a free-standing (110) film of 10 cation layers cut from rock salt (Fm-3m) ZnO, 2×2 cell, with 3 H2O taken up on each face per 51 Å² cell by r²SCAN+rVV10 (remark: not checked against measurements; sensitive to the arrangement of H) -> absolute difference in E_vac between the top and bottom surfaces 0.00 eV, ionisation potential shift relative to the clean slab (measured from the bulk valence band maximum, averaged over the two faces) -1.10 eV
reaction Co(tmeda)Cl2* → Co(CH3N(CH2)CH2CH2N(CH3)CH3)Cl2* + H* on Co/Si-terminated CoSi(100) precovered with 10.2 H per nm², 1.56 nm² cell, tmeda: tetramethylethylenediamine by harmonic transition-state theory on RPBE//rev-vdW-DF2 (remark: may be too fast, as any rise to the separated fragments isn't counted; the reactant is unbound in this method, so this means little) -> log10 of the forward rate coefficient in s⁻¹ at 200 °C -3.4, log10 of the forward rate coefficient in s⁻¹ at 300 °C -0.5, log10 of the forward rate coefficient in s⁻¹ at 400 °C 1.6
the aqueous cleavage of the Si-N bond of Si(NH2)2(OH)-NHSiH3 (a cluster model of silicon nitride) by H3PO4, 2 further explicit waters, etchant at 1 mol/L, associative path by LC-ωPBE-D3(BJ)/SMD//B3LYP-D4 (remark: this method missed its lab check) -> Gibbs free energy of the reactant complex relative to the separated reactants at 25 °C -28.1 kJ mol⁻¹, Gibbs free energy difference ΔG at 25 °C of transition state 1 (Si-O formation accompanied by H transfer) with respect to the sum of the isolated reactants 0.9 kJ mol⁻¹, Gibbs free energy of the first intermediate (adduct) relative to the separated reactants at 25 °C -71.1 kJ mol⁻¹, G_rel(TS2) at 25 °C (Si–O bond making, isolated reactants = 0) -34.3 kJ mol⁻¹, Gibbs free energy of the second intermediate (adduct) relative to the separated reactants at 25 °C -51.2 kJ mol⁻¹, free energy of the third transition state (2 hydrogen transfers) relative to the isolated reactants at 25 °C -32.9 kJ mol⁻¹
free-standing (101) slab of polar orthorhombic (Pca21) HfO2 with 4 cation layers, 3 adsorbed H2O per face in a 36 Å² cell, negative face given 1 H⁺ taken from the positive face, polar direction c by HSE06 on r²SCAN+rVV10 geometries (remark: not checked against measurements; the bare film is only metastable) -> H2O adsorption energy per cell relative to the bare film (negative = favorable) -8.288 eV
reconstructed amorphous SiO2 with F, one impact of a neutral 5 eV F atom, θ = 0° from the surface normal, impact parameter b = 0.56 Å (F, depth 1.4 Å) and 0.92 Å (Si, depth 2.3 Å), T_slab = 0 K, depth = 0 at the topmost host atom, negative above by r²SCAN molecular dynamics (remark: one trajectory, not a mean; a learned potential made the glass) -> projectile kinetic energy at 88.6 fs 0.64 eV, projectile kinetic energy at 112.6 fs 0.43 eV, projectile kinetic energy at 154.5 fs 0.08 eV, projectile kinetic energy at 196.5 fs 0.05 eV
P-substituted CdTe (F-43m, 6.25% P occupancy on the Te site, 9.0×10²⁰ cm⁻³), periodic doping, neutral charge state, lattice vectors held at pristine r2SCAN+rVV10 values, SOC off by r²SCAN (remark: not checked against measurements) -> number of free holes per dopant atom 1
α-Al2O3 (R-3c), Zr on Al's site next to interstitial H, charge -1, spin 1/2, about C1 symmetry, nucleus: H with 1 Al at 1.68 Å and 1 Zr at 1.77 Å, part of the defect, 1.77 Å from the atom with the most spin by HSE -> ¹H Fermi contact coupling -22.4 MHz, ¹H dipolar hyperfine coupling T (A∥ = a_iso + 2T) 7.20 MHz, integrated spin magnetization in the atom's Voronoi volume 0.054 electrons, PAW-sphere s spin population of the atom -0.005 electrons, p-projected spin magnetization within the atom's PAW sphere 0.001 electrons
gas-phase protolysis NbH3Cp2 + CH3OH → NbH2(CH3O)Cp2 + H2 by r²SCAN-D4//ωB97X-D3(BJ) (remark: the same calculation in ωB97M-V missed its lab check on transition metals' reaction enthalpies) -> 298 K reaction enthalpy -16.8 kJ mol⁻¹